HSE06 predicts that rubidium sodium copper chloride (Rb₃NaCu₂Cl₈) (C2/m) has a calculated E_gap of 2.33 eV.